Computed values

amorphous HfO<sub>2</sub> film surface with an areal OH density of 6.7/nm², reaction O-H* + HfCpCl3 → O-HfCl3* + CpH (HfCpCl3 = trichloro(cyclopentadienyl)hafnium) at a full inhibitor layer of butanethiol (bound by BuSH + OH* → C4H9S* + H2O; 3.3 per nm²), 1.19 nm² cell by HSE06-D3(BJ)//r²SCAN+rVV10 (remark: not checked against measurements; a surface atom is drawn up, over an unknown barrier; one patch of a glass that a learned potential made) → reaction energy (from the separated reactants to the adsorbed products) 0.18 eV